Simulation summary

compound & space group & theory & result \\
\hline
intermetallic ScMgPt4Ga2 & P4/mmm, #123 & DFT-r2SCAN & principal EFG component Vzz at the Pt site -14.0 ×10²¹ V/m²; Pt-site field-gradient asymmetry parameter 0.33 \\
LiLa4AuO8 & Cmmm & DFT-r2SCAN & principal EFG component Vzz at the Au site 23.7 ×10²¹ V/m²; Au-site field-gradient asymmetry parameter 0.00 \\
Sr2RhPtAl4 & Amm2 & DFT-r2SCAN & principal EFG component Vzz at the Pt site 24.1 ×10²¹ V/m²; Pt-site field-gradient asymmetry parameter 0.42 \\
yttrium osmium oxide Y5Os2O12 & C2/m, #12 & DFT-r2SCAN & principal EFG component Vzz at the Os site -36.7 ×10²¹ V/m²; Os-site field-gradient asymmetry parameter 0.86; Os quadrupolar coupling constant CQ (absolute value) 763 MHz; frequency of the uppermost Os NQR line 426 MHz \\
V4AuGeC2 & P-6m2, #187 & DFT-r2SCAN & principal EFG component Vzz at the Au site -21.5 ×10²¹ V/m²; Au-site field-gradient asymmetry parameter 0.00; Au quadrupolar coupling constant CQ (absolute value) 285 MHz; frequency of the uppermost Au NQR line 142 MHz \\
intermetallic VPdPt2 & I4/mmm, #139 & DFT-r2SCAN & principal EFG component Vzz at the V site -0.52 ×10²¹ V/m²; V-site field-gradient asymmetry parameter 0.72; V quadrupolar coupling constant CQ (absolute value) 0.648 MHz; frequency of the uppermost V NQR line 0.131 MHz \\
intermetallic Sc2RhIr & P4/mmm, #123 & DFT-r2SCAN & principal EFG component Vzz at the Ir site -1.17 ×10²¹ V/m²; Ir-site field-gradient asymmetry parameter 0.00; Ir quadrupolar coupling constant CQ (absolute value) 23.1 MHz; frequency of the uppermost Ir NQR line 11.6 MHz \\
LaPt3Si & P4mm & DFT-r2SCAN & principal EFG component Vzz at the La site 1.46 ×10²¹ V/m²; La quadrupolar coupling constant CQ (absolute value) 7.26 MHz; frequency of the uppermost La NQR line 1.56 MHz \\